DFT results

Compound & Symmetry & System & Functional & Result \\
\hline
Cd$_3$Mg$_4$O$_7$ & No. 44 & -1% uniaxial strain along [010] & DFT (LDA) & harmonic average of the effective mass of holes over crystal directions 1.303 m_e; strain energy per atom 0.400 meV atom⁻¹; uniaxial tensile stress (negative in compression) -0.972 GPa \\
Na$_5$AlSe$_2$S$_2$ & No. 4 & - & DFT (PBEsol) & harmonic average of the effective mass of holes over crystal directions 1.661 m_e \\
Sn2ZrTiO4S2 & I4mm & - & DFT (LDA) & harmonic average of the effective mass of holes over crystal directions 0.343 m_e; polycrystalline shear modulus in the Voigt-Reuss-Hill approximation 35.19 GPa; E$_{Hill}$ 94.19 GPa; elastic tensor component C$_{11}$ 213.5 GPa; elastic tensor component C$_{12}$ 52.77 GPa \\
GaAl2N3 & Cm & -1.5% biaxial strain in the (010) plane & DFT (LDA) & harmonic average of the effective mass of holes over crystal directions 0.650 m_e \\